DFT results

Calculations on an O atom (bonded to 1 In and 3 Zn; 3.96 Å from the defect) at interstitial H (charge -1; as a hydroxyl; nearest metals Ga at 2.5 Å, Zn at 2.5 Å, In at 2.7 Å, Zn at 3.0 Å and In at 3.1 Å) in underdense amorphous InGaZnO4 of density 5.24 g/cm³ with r²SCAN (remark: not checked against measurements; a learned potential made the glass; it may ionize in a larger cell; metals trap two of the electrons, and in HSE06 such forms are almost never as stable as charge +1; includes a lasting rearrangement of the glass; without the cell's charged background, about 0.2 eV higher per unit of positive charge; with the core hole its sign may differ) yield an initial-state O 1s core-level shift (CLS) from the mean O binding energy in the defect-free film of -0.14 eV and an initial-state O 1s core-level shift (CLS) from the same atom's binding energy in the pristine structure of -0.06 eV.